Computed values

Task: estimate the GGA-PBEsol result for Ti2Co2Ni2GaAl (space group P-4m2, no. 115).
Answer: density of states within about 0.4 eV of the Fermi energy 0.882 states/eV per atom